Within r2SCAN+rVV10 shifted to the HSE06 gap, SrErCuTe3 (space group Cmcm) is found to have a refractive index at long wavelengths of 2.86, an electronic permittivity of 8.19, a refractive index at 589 nm of 3.27, a birefringence at long wavelengths of 0.073, a birefringence at 589 nm of 0.029 and an onset of direct absorption at 1 per μm of 1.89 eV.
Li(H2S)(SH) (space group C2/m) was studied in r2SCAN+rVV10, where its electron density of states mass equals 0.66 m_e, its effective density of conduction states at 300 K equals 1.4e+19 per cm³, its distance to the next conduction band equals 0.24 eV, its hole mass equals 1.8 m_e, its hole density of states mass equals 6.5 m_e and its effective density of valence states at 300 K equals 4.2e+20 per cm³.
HfNi6Ga6 (space group Immm) was studied in r²SCAN, where its sizes of spin moments (with spin-orbit coupling, Ni) equals 0.21 μB and its net spin moment (with spin-orbit coupling) equals 1.22 μB per formula unit.
TlAg2RuBr8 (space group P2/m) was studied in r2SCAN+rVV10, where its states at the Fermi level equals 0.27 per eV per atom.
Sr2Pt4In3 (space group Cmce) was studied in r²SCAN, where its states at the Fermi level equals 0.38 per eV per atom.
Zr2MnZn6 (space group P-3m1) was studied in r²SCAN, where its nearest neighbours (Mn–Zn) equals 2.50 Å and its nearest neighbours (Zr–Zn) equals 2.95 Å.
Eu3Au (space group Pnma) was studied in r²SCAN, where its magnetisation equals 1.93 T and its spin polarisation at Fermi level equals 53 %.
Within r2SCAN+rVV10, C14H8N2 (space group P21/c) is found to have a nearest neighbours (C–H) of 1.08 Å, a nearest neighbours (C–N) of 1.16 Å and a nearest neighbours (C–C) of 1.38 Å.
PtCu4Zn4 (space group I4/mmm) was studied in r²SCAN, where its interband ε2 (3 eV) equals 9.5 and its interband ε2 (5 eV) equals 6.5.
Within r2SCAN+U, huntite-type yttrium chromium borate is found to have an other spins edge below the valence band top of 1.00 eV and an other spins edge above the conduction band bottom of 0.76 eV.
TaNb6Zn (space group Amm2) was studied in r²SCAN, where its unscreened plasma energy of free electrons equals 5.35 eV, its least unscreened plasma energy over polarisations equals 4.90 eV, its lowest plasmon equals 20.79 eV, its plasmonic quality −ε1/ε2 at 633 nm equals 0.38, its sunlight absorbed by an opaque piece equals 32 % and its daylight through a 10 nm film equals 17 %.
Rb2SiTe2Se (space group C2/m) was studied in r2SCAN+rVV10, where its volume equals 37.9 Å³/atom.
La6Rh4Ag (space group Cmcm) was studied in r²SCAN, where its field gradient Vzz (Ag) equals 1.73 ×10²¹ V/m² and its field gradient's asymmetry (Ag) equals 0.08.
MnAu8Al2 (space group P-1) was studied in r²SCAN (remark: metallic, and in good metals electrons carry most of the heat), where its bulk over shear modulus equals 4.96, its longitudinal sound speed equals 3.32 km/s, its transverse sound speed equals 1.32 km/s, its mean sound speed equals 1.50 km/s, its Debye temperature equals 172 K and its minimum lattice thermal conductivity equals 0.50 W/(m K).
Within r2SCAN+rVV10, Na2PbNpCl8 (space group P2/m) is found to have a formation energy of -1.94 eV/atom.
Within HSE, Nb2Co2AlBi (space group I-42d) is found to have a theoretical least direct gap of 1.27 eV, a theoretical band gap with spin-orbit coupling of 1.21 eV and a theoretical least direct gap with spin-orbit coupling of 1.21 eV.
MnPd6Au (space group P4/mmm) was studied in r²SCAN, where its states at Fermi level with spin-orbit coupling equals 0.91 per eV per atom.
Within r²SCAN, SrLaAg10 (space group Pmmm) is found to have a colour CIELAB (L*) of 88, a colour CIELAB (a*) of -2, a colour CIELAB (b*) of 8 and a colour CIELAB (C*) of 8.
Ti2Co2Pt2ZnAl (space group P-4m2) was studied in r²SCAN, where its quadrupole coupling size (Zn) equals 0.192 MHz, its highest NQR line (Zn) equals 0.058 MHz and its field gradient Vzz (Al) equals -0.03 ×10²¹ V/m².
Zr5O2N5 (space group Cm) was studied in r²SCAN, where its volume equals 12.0 Å³/atom.
Within r²SCAN, Sc5PSe5 (space group C2/m) is found to have a colour CIELAB (L*) of 55, a colour CIELAB (a*) of -2, a colour CIELAB (b*) of -12 and a colour CIELAB (C*) of 12.
LaRhPt2 (space group R-3m) was studied in r²SCAN, where its theoretical band gap with spin-orbit coupling equals 0.00 eV.
RbPbInTe3 (space group Cmcm) was studied in r2SCAN+rVV10, where its electrons per atom (filled shells, Rb 4p) equals 6.0, its band centre from the valence band top (filled shells, Rb 4p) equals -11.41 eV, its electrons per atom (filled shells, Pb 6s) equals 2.0, its band centre from the valence band top (filled shells, Pb 6s) equals -7.23 eV, its electrons per atom (filled shells, Pb 6p) equals 1.7 and its electrons per atom (filled shells, In 5s) equals 1.1.
Within r²SCAN, Mn5Al2B2 (space group Cmce) is found to have a log moment slope with log volume of 1.41 and a hydrostatic bulk modulus of 121 GPa.